Simulation summary

Within DFT-HSE06, the (100) facet of RbIn$_{4}$I$_{5}$ (#87) (t$_{film}$ = 10.9 Å) is found to have a calculated direct gap E$_{g}$,dir of 2.789 eV.
Within DFT-HSE06, the (110) facet of Mg$_{5}$Zn (#123) (t$_{film}$ = 11.2 Å) is found to have a workfunction of 3.70 eV.
The (100) facet of MgSc$_{2}$Sn$_{2}$ (#127) (t$_{film}$ = 7.4 Å) was studied in DFT (LDA), where its density of states within about 0.2 eV of the Fermi energy equals 0.698 states/eV per atom.
Within DFT-PBEsol, the (001) surface of Ca3Ni4In4 (I-43m) (3.8 Å film) is found to have a density of states within about 0.2 eV of the Fermi energy of 0.781 states/eV per atom.
YbHg$_{2}$ (#191) was studied in DFT-r2SCAN (remark: doubtful), where its formation energy equals -0.52 eV atom⁻¹.
Within rev-vdW-DF2, V$_{2}$Se$_{5}$ (#59) is found to have an atomic volume of 28.5 Å^3/atom.
In2Ga2PSb3 (P3m1) was studied in r²SCAN+D3(BJ)-ATM, where its atomic volume equals 29.2 Å^3/atom.
Within DFT-HSE06, P substituting for Se (P$_{Se}$) (site 1 of 2) in Nb$_{2}$MoSe$_{2}$Te$_{4}$ (#156) (on 1 of 8 sublattice sites) (remark: doubtful: it includes the strain energy of another functional's geometry) is found to have a substitutional energy of 1.14 eV.
A thin film exposing the (100) face of CoSn$_{2}$ (about 13 Å thick, with germanium in place of the outermost tin) was studied in HSE12s, where its workfunction equals 4.67 eV.
Within DFT-r2SCAN, a neutral native Co interstitial (Co$_{i}$) in half-Heusler NbCoGe (48-atom cell, μ$_{i}$ = μ$_{i}$(pure element)) is found to have an E$_{form}$ of 1.52 eV.
Within DFT-HSE06, Co substituting for Al (site 2 of 2) in D022 VAl3 (I4/mmm) (1 in 27) (remark: doubtful: the average over energy may be far from the value at the Fermi level itself, and can even change the other way) is found to have a density of states within about 0.4 eV of the Fermi energy of 0.164 states/eV per atom.
The (010) surface of ZrNb2C3 (Immm) (9.0 Å film) was studied in DFT-PBEsol, where its density of states within about 0.2 eV of the Fermi energy equals 0.245 states/eV per atom.